Calculated properties

| Crystal | Symmetry | Case | Theory | Remark | Highest phonon wavenumber at q = 0 (without LO–TO splitting) [cm-1] |
|---|---|---|---|---|---|
| MnSi4 | Im-3m | cell parameters taken from MnGe4 | DFT-HSE06 | doubtful; without LO-TO splitting | 338 |